Compound, Space group, Case, Functional, Remark, Result
Sc6Ru4CuAu, No. 139, "+4.5% shear, axes [100] and [001]", r2SCAN, -, density of states N(E) averaged over approximately E_F ± 0.4 eV 0.462 states/eV per atom; strain energy 5.953 meV per atom; shear stress 2.455 GPa
UZr2O6, No. 12, -, PBEsol, -, formation energy from the elements -3.35 eV per atom
ordered In0.8Al0.2Sb, No. 8, -, SG4, -, V/N 33.3 Å^3/atom
MgHgBe2Te4, R3m, -, PBEsol, -, harmonic average of the effective mass of holes over crystal directions 0.231 m₀
C8H4N2Se2, No. 14, -, r2SCAN+D3(BJ), -, V/N 12.3 Å^3/atom
Sr2IrO4, No. 123, -, SevenNet-0 (machine-learned potential), -, formation energy from the elements -1.91 eV per atom
SrMgS2O8, No. 148, -, HSE06, -, effective mass of electrons 0.48 m₀
BaGa2Se4, No. 66, (010) plane strained biaxially by +2.25%, vdW-DF2, -, V/N 33.2 Å^3/atom
CoCu11, No. 12, (010) plane strained biaxially by +3%, PBEsol, doubtful, strain energy 17.18 meV per atom
HgGaC4N4S4, No. 82, -, PBEsol, -, theoretical bandgap energy 0.00 eV
Ge6Si5C5, No. 8, at 4 GPa, PBEsol, -, unit cell dimension a 13.55 Å; lattice parameter b 3.058 Å; length of lattice vector c 12.58 Å; calculated density 4.704 g/cm3; average nearest-neighbor distance 1.929 Å; minimum first-shell distance around Si 1.847 Å
Zn3SeTe2, No. 119, -, PBEsol, -, harmonic average of the effective mass of holes over crystal directions 0.189 m₀; G_Hill 25.15 GPa; Young's modulus (Voigt–Reuss–Hill average) 65.41 GPa; elastic modulus C11 95.13 GPa; elastic modulus C12 26.18 GPa